Calculated properties

rock-salt KF(100) grown on orthorhombic SrCO3(101) by r2SCAN+rVV10 with HSE06 band edges -> valence band discontinuity ΔE_v (positive if higher in KF) -1.67 eV, conduction band discontinuity ΔE_c (positive if higher in KF) 0.330 eV